Computed values

At the PBEsol level, a neutral Se vacancy in Se1 Sr3 Te2 (P-6m2, #187) (24-atom cell) (remark: doubtful) shows a total spin moment per cell of 0.170 μB and a maximum site-projected spin moment of 0.003 μB.

At the LDA level, Ga-site Zn (site 2 of 2) in Ga4 N6 Sc1 Y1 (Cm, #8) (8.33% Zn) shows a total spin moment per cell of 0.993 μB and a maximum site-projected spin moment of 0.166 μB.

At the vdW-DF-cx level, Ti substituting for Nb (site 2 of 2) in LaYNb2O8 (C2) (1 in 4) (remark: doubtful) shows a total spin moment per cell of 0.001 μB and a maximum site-projected spin moment of 0.001 μB.

According to LDA, Ge-site Sb (site 5 of 5) in C1 Ge1 (Cm, #8) (1 in 15) (remark: doubtful) has a total spin moment per cell of 0.000 μB and a maximum site-projected spin moment of 0.000 μB.

At the r²SCAN level, Mg-site Au (4-fold site) in Mg2 O8 Sn3 (P63mc, #186) (1 in 4) shows a total spin moment per cell of 0.999 μB and a maximum site-projected spin moment of 0.479 μB.

According to PBEsol, Tl substituting for Mg in K2MgZnF6 (Fm-3m) (25% Tl) has a total spin moment per cell of 1 μB and a maximum site-projected spin moment of 0.187 μB.

According to PBE, F substituting for O in monoclinic NaOH (P21/m) (under +0.75% of biaxial strain in the (010) plane, 25% F) has a total spin moment per cell of 1 μB and a maximum site-projected spin moment of 0.337 μB.

According to PBEsol, Sc-site Ti (4-fold site) in Al1 O3 Sc1 (Cm, #8) (16.7% Ti) has a total spin moment per cell of 0.999 μB and a maximum site-projected spin moment of 0.535 μB.

At the PBEsol level, Cd-site Ag in Ca1 Cd1 Ge1 P2 (P63mc, #186) (1 in 6) (remark: doubtful) shows a total spin moment per cell of 0.456 μB and a maximum site-projected spin moment of 0.029 μB.

According to LDA, a neutral Fe vacancy in grattarolaite (Fe3PO7) (33-atom cell) (remark: not the ground state) has a total spin moment per cell of 37 μB and a maximum site-projected spin moment of 4.047 μB.

According to r²SCAN+D4, a neutral Br vacancy in tetragonal BiOBr (P4/nmm, #129) (24-atom cell) (remark: doubtful: the moment doesn't fit the electron count, so bands are partly filled on this k-mesh) has a total spin moment per cell of 0.758 μB and a maximum site-projected spin moment of 0.068 μB.

At the revPBE level, O-site N (6-fold site) in Hf1 O6 Sr2 Ti1 (I4/m, #87) (16.7% N) shows a total spin moment per cell of 1 μB and a maximum site-projected spin moment of 0.544 μB.